First-principles data

Calculations on Nb on Hf's site next to Sn on Hf's site in monoclinic HfO2 in P21/c (charge 0, spin 1/2, about C1 symmetry, nucleus: Nb with 7 O at 1.98 to 2.27 Å, part of the defect and with the most spin) with HSE06 (remark: transition-metal guests' couplings missed their lab check; much of the isotropic part may be the PAW potential's error; the PAW potential put a test molecule's isotropic part far off; the orbital term is left out, and may be large) yield an isotropic ⁹³Nb hyperfine coupling a of -247 MHz.